the reaction TaH3Cp2* + H* → TaH2Cp2* + H2* on Si-terminated TaSi2(10-12) was studied in rev-vdW-DF2 (remark: this method missed its lab check), where its activation energy relative to the separately adsorbed reactants equals 0.96 eV.
the step from cyclo[C(CHCH2)CH(O)CHCHCHCH]* and O* (initial state) to cyclo[C(CHCH)CH(O)CHCHCHCH]* and OH* (final state) on the Ru(10-15) facet was studied in rev-vdW-DF2 (remark: this method missed its lab check), where its activation energy relative to the separately adsorbed reactants equals 1.65 eV.